compound	case	functional	remark	stable charge state across the InAs band gap [e]
In dangling bond (backed by two As and one O) with added H near the interface of HfO2 on In-terminated InAs(001)	interface 1 (cation-terminated upper (001) face of InAs under HfO2), 0.2 Å into InAs	r²SCAN	one site in one model; shallow levels aren't counted; a lower structure may be missing	0.00